gamma-CuI [F-43m]
functional: vdW-DF-cx
computed band gap: 1.18 eV
lab value: band gap = 3.12 eV (γ, zincblende, 0 K, direct)